DFT results

Q: What does PBEsol give for Sr2CoZnO2Se2 in P3m1 (-0.5% uniaxial strain along [11-20]) (remark: not the ground state)?
A: The computed electronic band gap is 0.00 eV.

Q: What does mTASK give for Zr₃V₃C₅N in P4/mmm, #123 (fixed Ti₃V₃C₅N cell)?
A: The electronic density of states near the Fermi level (within about 0.4 eV) is 0.393 states/eV per atom.

Task: estimate the rVV10 result for Sn2As2Te5 in P-3m1 (+2% biaxial strain in the (0001) plane).
Answer: lowest optical-branch frequency at the BZ center (negative for an imaginary mode) -56.39 cm^-1

Q: What does LDA give for Ba3SrZn2P2Sb2 in Pm (remark: doubtful)?
A: The CBM effective mass is 0.53 m₀.

Q: What does SevenNet-0 (machine-learned potential) give for La₃SnO in Pm3̄m, #221?
A: The G_VRH is 14.31 GPa, the Hill Young's modulus EH is 40.05 GPa, the elastic stiffness c11 is 95.77 GPa, the elastic stiffness c12 is 52.11 GPa, the elastic stiffness c44 is 10.71 GPa and the ν (Hill average) is 0.400.

Q: What does HSE06 give for PtRhB2 in I-4m2 (remark: without LO-TO splitting)?
A: The top zone-centre optical mode is 806 cm^-1.

Task: estimate the BLYP result for Y₃CuZn₂Al₃ in P6̄2m, #189.
Answer: electronic density of states near the Fermi level (within about 0.2 eV) 0.534 states/eV per atom

Q: What does MACE-MPA-0+D3(BJ) (machine-learned potential) give for ordered ZrS₁.₅Se₀.₅ in P3̄m1, #164?
A: The lowest optical-branch frequency at the BZ center (negative for an imaginary mode) is 55.13 cm^-1.

Q: What does r²SCAN give for Hf₂ZrCo₃Zn₃In₃ in Imm2, #44?
A: The formation enthalpy is -0.14 eV atom⁻¹.

Task: estimate the evGW0@r²SCAN result for AlNbO₄ in P2/c, #13 ((100) plane strained biaxially by -2%).
Answer: computed minimum direct band gap 5.396 eV

Q: What does PBEsol give for Cs2LiAlH6 in P-3m1?
A: The elastic stiffness c33 is 66.76 GPa, the elastic stiffness c44 is 9.50 GPa, the highest Γ-point phonon frequency of the simulation cell is 1437 cm^-1, the ν (Hill average) is 0.218, the longitudinal acoustic velocity (polycrystalline average) is 3.411 km s⁻¹ and the aggregate shear-wave velocity VS is 2.049 km s⁻¹.

Q: What does MS1 give for TiSi2C3 in P3m1 (remark: doubtful)?
A: The hole effective mass mh* harmonically averaged over directions is 0.823 m₀.